Relaxed structures from a DFT study of O on P's site next to P on In's site in InP (F-43m)

They can include metastable forms, forms that only their symmetry keeps from distorting, and reference structures, such as a clean host or a free molecule. Many lattices were held, and may come from another functional. Learned potentials proposed many of the starting structures, and made any amorphous part.

A supercell with the defect (256 In, 1 O and 255 P atoms, charge +1), relaxed in r2SCAN:
512
Lattice="0 0 23.6267 0 23.6271 0 -23.6271 0 0" pbc="T T T"
In -11.813 0 0.001
In -5.908 0.001 0.004
In -0.002 0.006 0.002
In -20.673 2.954 -0.001
In -14.77 2.95 0
In -8.86 2.953 0.001
In -2.954 2.955 0
In -17.72 5.907 0.001
In -11.81 5.91 0
In -5.907 5.906 0
In 0 5.905 0
In -20.673 8.86 0.004
In -14.767 8.86 0.001
In -8.845 8.876 0.003
In -2.952 8.854 0.002
In -17.72 11.813 0.004
In -11.814 11.813 -0.001
In -5.867 11.854 0.001
In -14.765 14.767 0
In -8.866 14.768 0.002
In -17.715 17.719 0.002
In -11.815 17.72 0
In -20.714 20.634 0.001
In -14.766 20.674 0
In -8.861 20.675 0.004
In -17.736 23.612 0.003
In -2.827 14.894 0.126
In -0.126 17.594 0.126
P -22.151 1.478 1.477
P -16.252 1.469 1.474
P -10.329 1.469 1.479
P -4.43 1.478 1.476
P -19.198 4.43 1.477
P -13.29 4.43 1.477
P -7.383 4.43 1.477
P -1.477 4.43 1.477
P -22.151 7.382 1.476
P -16.252 7.392 1.479
P -10.329 7.391 1.474
P -4.429 7.382 1.477
P -13.29 10.337 1.477
P -1.476 10.336 1.477
P -19.227 10.366 1.482
P -7.354 10.366 1.472
P -16.242 13.291 1.476
P -10.338 13.29 1.477
P -22.216 13.356 1.465
P -4.364 13.356 1.488
P -19.196 16.243 1.477
P -13.29 16.244 1.477
P -7.384 16.244 1.476
O -1.476 16.244 1.476
P -22.215 19.132 1.489
P -4.366 19.132 1.463
P -16.242 19.196 1.477
P -10.338 19.197 1.476
P -19.226 22.121 1.472
P -13.29 22.15 1.477
P -7.354 22.121 1.481
P -1.477 22.151 1.477
In -0.126 14.893 2.827
In -2.827 17.594 2.824
In -20.673 0 2.95
In -5.907 8.86 2.949
In -8.86 11.813 2.95
In -17.72 20.674 2.949
In -14.767 0 2.953
In -2.952 0.006 2.952
In -17.721 2.953 2.953
In -11.81 2.95 2.954
In -5.907 2.954 2.954
In 0 2.955 2.954
In -20.674 5.905 2.954
In -14.77 5.91 2.954
In -8.86 5.907 2.953
In -2.953 5.905 2.953
In -17.736 8.875 2.951
In -11.813 8.86 2.953
In -0.002 8.854 2.952
In -14.766 11.814 2.954
In -2.956 11.802 2.957
In -20.714 11.854 2.953
In -17.714 14.768 2.952
In -11.815 14.767 2.953
In -5.918 14.763 2.957
In -20.662 17.723 2.957
In -14.765 17.72 2.953
In -8.866 17.718 2.952
In -5.867 20.633 2.953
In -23.624 20.685 2.957
In -11.814 20.674 2.954
In -8.845 23.612 2.951
P -19.198 1.474 4.429
P -13.29 1.475 4.43
P -7.38 1.472 4.429
P -1.476 1.478 4.43
P -22.151 4.43 4.43
P -16.245 4.43 4.43
P -10.336 4.43 4.43
P -4.43 4.43 4.43
P -19.201 7.388 4.428
P -13.29 7.385 4.43
P -7.382 7.386 4.428
P -1.477 7.382 4.429
P -22.159 10.346 4.422
P -16.248 10.341 4.428
P -10.334 10.338 4.429
P -4.431 10.337 4.431
P -19.206 13.299 4.422
P -13.29 13.29 4.43
P -7.383 13.289 4.431
P -1.488 13.356 4.364
P -16.242 16.244 4.43
P -10.338 16.243 4.43
P -4.364 16.232 4.364
P -22.216 16.255 4.365
P -1.466 19.131 4.364
P -19.197 19.198 4.432
P -13.29 19.197 4.43
P -7.374 19.189 4.421
P -16.246 22.149 4.428
P -10.333 22.147 4.429
P -4.422 22.141 4.421
P -22.149 22.15 4.432
In -17.72 0 5.906
In -11.812 -0.001 5.906
In -0.004 0 5.907
In -20.674 2.952 5.906
In -14.767 2.954 5.907
In -8.859 2.951 5.906
In -2.954 2.954 5.907
In -17.722 5.909 5.906
In -11.814 5.907 5.907
In -5.906 5.907 5.906
In 0 5.905 5.907
In -20.677 8.867 5.904
In -14.769 8.862 5.906
In -8.86 8.859 5.906
In -2.949 8.86 5.907
In -17.727 11.817 5.904
In -11.812 11.814 5.906
In -5.909 11.811 5.909
In -0.001 11.854 5.866
In -20.714 14.767 5.866
In -14.766 14.767 5.907
In -8.86 14.77 5.907
In -2.957 14.764 5.917
In -23.624 17.724 5.917
In -17.72 17.716 5.907
In -11.814 17.721 5.907
In -5.866 17.719 5.866
In -2.953 20.633 5.866
In -20.671 20.676 5.91
In -14.768 20.673 5.906
In -8.853 20.67 5.904
In -5.904 23.62 5.904
P -22.152 1.474 7.382
P -16.244 1.476 7.383
P -10.336 1.476 7.383
P -4.429 1.472 7.38
P -19.198 4.431 7.382
P -13.29 4.43 7.383
P -7.382 4.43 7.382
P -1.477 4.43 7.383
P -22.152 7.388 7.38
P -16.245 7.385 7.383
P -10.336 7.384 7.383
P -4.428 7.386 7.382
P -19.2 10.339 7.381
P -13.291 10.338 7.382
P -7.384 10.336 7.384
P -1.472 10.366 7.354
P -22.159 13.299 7.374
P -16.248 13.292 7.38
P -10.334 13.292 7.382
P -4.431 13.289 7.383
P -19.226 16.239 7.354
P -13.29 16.244 7.383
P -7.354 16.248 7.354
P -1.477 16.244 7.384
P -22.149 19.198 7.383
P -16.246 19.195 7.382
P -10.332 19.196 7.38
P -4.422 19.188 7.374
P -13.29 22.149 7.382
P -7.381 22.148 7.381
P -1.482 22.121 7.354
P -19.196 22.151 7.384
In -0.003 8.875 8.845
In -17.736 14.77 8.845
In -8.845 17.717 8.845
In -2.95 23.612 8.845
In -20.674 0 8.861
In -14.767 0 8.86
In -8.859 -0.001 8.859
In -17.72 2.954 8.86
In -11.813 2.953 8.86
In -5.906 2.951 8.859
In 0 2.953 8.86
In -20.675 5.909 8.858
In -14.767 5.907 8.86
In -8.86 5.907 8.86
In -2.953 5.907 8.86
In -17.721 8.861 8.859
In -11.814 8.86 8.86
In -5.905 8.86 8.86
In -20.677 11.817 8.853
In -14.769 11.815 8.859
In -8.86 11.814 8.861
In -2.949 11.814 8.86
In -11.813 14.767 8.86
In -5.907 14.771 8.86
In -0.002 14.769 8.866
In -20.674 17.716 8.86
In -14.767 17.719 8.86
In -2.952 17.719 8.866
In -17.72 20.672 8.86
In -11.811 20.673 8.859
In -5.903 20.67 8.853
In -0.004 20.674 8.86
P -19.198 1.476 10.336
P -13.29 1.476 10.336
P -7.383 1.476 10.336
P -1.479 1.469 10.329
P -22.151 4.43 10.335
P -16.244 4.43 10.336
P -10.337 4.43 10.336
P -4.43 4.43 10.335
P -19.198 7.385 10.336
P -13.29 7.384 10.336
P -7.382 7.384 10.336
P -1.474 7.391 10.329
P -22.152 10.341 10.332
P -16.245 10.338 10.336
P -10.336 10.338 10.336
P -4.428 10.339 10.334
P -19.201 13.292 10.332
P -13.29 13.29 10.335
P -7.382 13.292 10.334
P -1.477 13.291 10.338
P -22.151 16.244 10.338
P -16.252 16.241 10.329
P -10.329 16.246 10.329
P -4.429 16.243 10.338
P -19.199 19.195 10.334
P -13.29 19.197 10.335
P -7.38 19.195 10.332
P -1.476 19.196 10.338
P -22.153 22.149 10.334
P -16.245 22.149 10.336
P -10.336 22.15 10.336
P -4.428 22.147 10.332
In -17.72 0 11.813
In -11.813 0 11.813
In -5.906 -0.002 11.811
In -0.001 0 11.813
In -20.673 2.954 11.813
In -14.767 2.954 11.813
In -8.86 2.953 11.813
In -2.954 2.95 11.81
In -17.72 5.907 11.813
In -11.814 5.907 11.813
In -5.907 5.907 11.813
In 0 5.91 11.81
In -20.675 8.862 11.811
In -14.767 8.86 11.813
In -8.86 8.86 11.813
In -2.953 8.86 11.813
In -17.722 11.815 11.811
In -11.814 11.813 11.813
In -5.906 11.815 11.813
In 0 11.814 11.815
In -20.674 14.767 11.815
In -14.77 14.767 11.81
In -8.86 14.768 11.813
In -2.953 14.767 11.816
In -17.721 17.719 11.813
In -11.81 17.72 11.81
In -5.907 17.721 11.814
In 0 17.72 11.816
In -20.675 20.673 11.813
In -14.767 20.674 11.814
In -8.859 20.672 11.811
In -2.954 20.674 11.814
P -22.151 1.475 13.29
P -16.244 1.476 13.29
P -10.337 1.477 13.29
P -4.43 1.475 13.29
P -19.197 4.43 13.29
P -13.29 4.43 13.29
P -7.384 4.43 13.29
P -1.477 4.43 13.29
P -22.151 7.385 13.29
P -16.244 7.384 13.29
P -10.337 7.384 13.29
P -4.43 7.385 13.29
P -19.198 10.338 13.29
P -13.29 10.337 13.29
P -7.382 10.338 13.29
P -1.477 10.337 13.29
P -22.151 13.29 13.29
P -16.245 13.29 13.29
P -10.336 13.291 13.29
P -4.43 13.291 13.29
P -19.198 16.244 13.29
P -13.29 16.244 13.29
P -7.383 16.244 13.29
P -1.477 16.244 13.29
P -22.151 19.197 13.29
P -16.245 19.197 13.29
P -10.336 19.197 13.29
P -4.43 19.197 13.29
P -19.198 22.149 13.29
P -7.382 22.149 13.289
P -1.477 22.15 13.29
P -13.29 22.151 13.29
In -20.674 -0.001 14.769
In -14.767 0 14.767
In -8.86 0 14.766
In -2.953 0 14.767
In -17.72 2.953 14.767
In -11.814 2.954 14.767
In -5.907 2.954 14.766
In 0 2.95 14.77
In -20.673 5.907 14.767
In -14.767 5.907 14.767
In -8.86 5.907 14.767
In -2.954 5.91 14.77
In -17.72 8.86 14.766
In -11.813 8.86 14.767
In -5.906 8.861 14.769
In 0 8.86 14.767
In -20.674 11.814 14.768
In -14.767 11.813 14.767
In -8.859 11.814 14.769
In -2.954 11.813 14.766
In -17.72 14.767 14.767
In -11.81 14.767 14.77
In -5.907 14.766 14.766
In 0 14.767 14.765
In -20.673 17.721 14.766
In -14.77 17.72 14.77
In -8.86 17.72 14.767
In -2.954 17.72 14.765
In -17.721 20.673 14.769
In -11.814 20.674 14.766
In -5.906 20.673 14.767
In 0.001 20.674 14.766
P -19.197 1.476 16.244
P -13.29 1.477 16.244
P -7.383 1.476 16.244
P -22.151 4.43 16.245
P -16.244 4.43 16.244
P -10.337 4.43 16.244
P -4.43 4.43 16.245
P -19.198 7.384 16.244
P -13.29 7.384 16.244
P -7.383 7.384 16.244
P -22.152 10.338 16.246
P -16.244 10.338 16.244
P -10.336 10.337 16.244
P -4.429 10.34 16.248
P -19.198 13.292 16.246
P -13.29 13.291 16.245
P -7.38 13.292 16.248
P -1.476 13.291 16.242
P -22.151 16.243 16.242
P -4.43 16.244 16.242
P -19.2 19.196 16.248
P -13.291 19.197 16.245
P -7.383 19.196 16.245
P -1.477 19.197 16.242
P -22.152 22.147 16.248
P -16.244 22.15 16.244
P -4.429 22.15 16.245
P -10.337 22.15 16.244
P -1.474 1.469 16.251
P -1.479 7.391 16.251
P -16.252 16.246 16.251
P -10.329 16.241 16.251
In -17.721 -0.001 17.721
In -11.814 0 17.72
In -5.906 0.001 17.719
In -20.674 2.951 17.721
In -14.767 2.953 17.72
In -8.86 2.954 17.72
In -2.953 2.953 17.72
In -17.72 5.907 17.72
In -11.813 5.907 17.72
In -5.906 5.909 17.722
In -0.001 5.907 17.72
In -20.674 8.859 17.72
In -14.767 8.86 17.72
In -8.859 8.861 17.721
In -2.95 8.876 17.735
In -17.72 11.814 17.72
In -11.812 11.814 17.721
In -5.904 11.817 17.727
In -0.004 11.813 17.72
In -20.673 14.77 17.72
In -14.767 14.768 17.72
In -8.845 14.77 17.735
In -2.952 14.769 17.714
In -17.736 17.717 17.735
In -11.813 17.72 17.72
In -5.908 17.717 17.719
In -0.002 17.719 17.714
In -20.677 20.671 17.727
In -14.769 20.672 17.722
In -8.861 20.673 17.719
In -2.95 20.675 17.719
In -0.003 23.612 17.735
P -22.152 1.472 19.2
P -16.244 1.476 19.197
P -10.337 1.476 19.197
P -4.429 1.475 19.198
P -19.198 4.43 19.198
P -13.29 4.43 19.197
P -7.382 4.431 19.198
P -1.477 4.43 19.197
P -22.153 7.386 19.198
P -16.244 7.384 19.198
P -10.336 7.384 19.197
P -4.428 7.388 19.2
P -19.196 10.336 19.196
P -13.29 10.338 19.198
P -7.381 10.339 19.199
P -1.481 10.366 19.226
P -22.149 13.288 19.196
P -16.246 13.292 19.198
P -10.333 13.292 19.2
P -4.422 13.299 19.206
P -19.226 16.248 19.226
P -13.29 16.244 19.197
P -7.355 16.239 19.226
P -1.477 16.244 19.196
P -22.159 19.189 19.206
P -16.248 19.195 19.2
P -10.335 19.196 19.198
P -4.432 19.199 19.196
P -19.2 22.148 19.199
P -13.291 22.149 19.198
P -1.472 22.122 19.226
P -7.385 22.152 19.196
In -14.769 -0.002 20.675
In -8.861 0.001 20.674
In -2.95 0.001 20.672
In -17.721 2.951 20.674
In -11.814 2.954 20.673
In -5.906 2.953 20.674
In 0.001 2.954 20.673
In -20.675 5.908 20.675
In -14.767 5.907 20.673
In -8.859 5.909 20.675
In -2.954 5.906 20.673
In -17.72 8.86 20.675
In -11.812 8.861 20.674
In -5.903 8.867 20.677
In -0.004 8.86 20.673
In -20.671 11.811 20.671
In -14.768 11.814 20.675
In -8.854 11.817 20.677
In -2.952 11.854 20.714
In -23.623 14.763 20.662
In -17.72 14.771 20.673
In -11.814 14.766 20.673
In -5.867 14.768 20.714
In -20.714 17.72 20.713
In -14.766 17.721 20.673
In -8.861 17.716 20.672
In -2.958 17.724 20.661
In 0 20.634 20.713
In -17.727 20.67 20.677
In -11.813 20.673 20.674
In -5.91 20.677 20.67
In -20.677 23.62 20.677
P -22.149 10.337 22.149
P -19.197 13.289 22.149
P -7.385 19.199 22.148
P -4.432 22.152 22.148
P -19.2 1.472 22.151
P -13.29 1.475 22.15
P -7.383 1.475 22.152
P -1.477 1.478 22.15
P -22.151 4.43 22.15
P -16.245 4.43 22.15
P -10.336 4.43 22.15
P -4.43 4.43 22.15
P -19.198 7.386 22.152
P -13.29 7.385 22.15
P -7.38 7.388 22.152
P -1.476 7.382 22.151
P -16.246 10.338 22.152
P -10.332 10.34 22.151
P -4.422 10.346 22.159
P -13.29 13.291 22.15
P -7.374 13.299 22.159
P -1.464 13.355 22.215
P -22.215 16.232 22.215
P -16.242 16.243 22.151
P -10.338 16.244 22.15
P -4.365 16.256 22.215
P -1.489 19.133 22.214
P -19.206 19.189 22.159
P -13.29 19.197 22.15
P -22.159 22.141 22.159
P -16.248 22.147 22.152
P -10.335 22.15 22.151
In -23.623 11.802 23.624
In -20.662 14.763 23.624
In -5.919 17.724 23.622
In -2.958 20.686 23.622
